Simulation summary

Q: What does PBEsol give for TiAs (titanium arsenide) (P-6m2) (-1% (0001) biaxial strain) (remark: without LO-TO splitting)?
A: The highest phonon wavenumber at q = 0 (without LO–TO splitting) is 289 1/cm.

Task: estimate the PBEsol result for Cd2HgZn2Te5 (R3m).
Answer: formation energy per atom -0.32 eV atom⁻¹

Task: estimate the PBEsol result for KInC2O6 (R-3) (-0.8% (0001) biaxial strain).
Answer: mean atomic volume 13.1 Å^3/atom

Task: estimate the GW (G0W0@HSE06) result for barium palladium oxide (BaPdO3) (P63mc).
Answer: calculated E_g (direct) 4.098 eV

Q: What does LDA give for Sr4CdCuP2As2 (Pm)?
A: The formation energy per atom is -0.82 eV atom⁻¹.

Q: What does PET-OMat-S (machine-learned potential) give for the Y-Ti-Nb-Ir compound YTiNbIr2 (I-4m2)?
A: The lowest q = 0 optical phonon frequency ν_opt (minus sign if imaginary) is 97.99 1/cm.

Q: What does HSE06 give for zirconium palladium oxide (ZrPd2O6) (P-31m)?
A: The calculated E_g is 2.73 eV.

Task: estimate the LDA result for the Pd-Au-Ga compound PdAu2Ga (Fmmm).
Answer: electronic DOS in a window of about ±0.4 eV centered on the Fermi energy 0.325 states/eV per atom

Q: What does r2SCAN give for calcium titanium tin oxide (Ca2TiSnO6) (Fm-3m)?
A: The max. Γ phonon freq. (computed cell) is 889.4 1/cm.

Q: What does PET-OMAD-S (machine-learned potential) give for hafnium tin oxide (HfSnO4) (Cmmm) ((001) biaxial strain, ε_∥ = -4.5%, ε_⊥ = 0)?
A: The E(ε) − E(0) is 75.40 meV per atom and the average in-plane stress (tensile positive) is -24.36 GPa.

Task: estimate the HSE06 result for Nb4CSb2P (P-3m1).
Answer: electronic DOS in a window of about ±0.2 eV centered on the Fermi energy 0.400 states/eV per atom

Task: estimate the PBEsol result for Ca2ScBiO6 (R-3).
Answer: elastic modulus C33 147.6 GPa, elastic modulus C44 70.29 GPa, polycrystalline Poisson's ratio ν (Hill average) 0.272, polycrystalline longitudinal sound velocity 6.293 km/s, S-wave velocity of the polycrystalline material 3.524 km/s and θ_D from the mean sound velocity 495.1 K